{"formula": "infinite-layer CuCaO₂", "case": "N atom occupying an O lattice site, substitution level 1/16", "xc": "r2SCAN+D4", "electronic DOS in a window of about ±0.4 eV centered on the Fermi energy [states/eV per atom]": 0.302}
{"formula": "Ca2Ni2GaC", "sg": "Immm", "case": "(100) surface, 6.0 Å film", "xc": "r2SCAN+rVV10", "electron work function [eV]": 3.80}
{"formula": "hafnium telluride HfTe", "sg": "P6̄m2", "xc": "PET-OMat-S (machine-learned potential)", "ΔH_f [eV/atom]": -0.67}
{"formula": "NiAs-type cobalt monoantimonide (112̄0) surface", "sg": "P6₃/mmc", "case": "3.8 Å thick", "xc": "DFT-PBEsol", "electronic DOS in a window of about ±0.4 eV centered on the Fermi energy [states/eV per atom]": 1.188, "DOS spin polarization near E_F [%]": -38.18, "maximum local spin moment [μB]": 0.429}
{"formula": "intermetallic Co₃Ag₂Cu₂ (112̄0) surface", "sg": "R3m", "case": "6.5 Å thick", "xc": "DFT-PBEsol", "mean distance to the closest neighbouring atom [Å]": 2.423, "slab thickness between the outermost nuclei [Å]": 5.791, "min. internuclear distance [Å]": 2.224}
{"formula": "WIr2Al8", "sg": "Immm", "xc": "DFT-PBEsol", "bulk elastic modulus [GPa]": 159}
{"formula": "intermetallic Ba₂Sr₆Ca (100) surface", "sg": "C2/m", "case": "18.7 Å thick", "xc": "r2SCAN+SOC", "electronic DOS in a window of about ±0.2 eV centered on the Fermi energy [states/eV per atom]": 1.446}
{"formula": "β-yttrium disilicate", "sg": "C2/m", "case": "Sn atom occupying an Y lattice site, substitution level 1/6", "xc": "hybrid DFT (HSE06)", "theoretical largest energy gap near the Fermi level [eV]": 2.958, "theoretical E_LUMO − E_HOMO [eV]": 1.333, "net spin magnetic moment per cell [μB]": 1, "maximum local spin moment [μB]": 0.259}